Computed values

crystal, symmetry, system, method, vacuum work function [eV]
ScZrInGa, P4mm, "(110) surface, 6.5 Å film", TASK, 3.4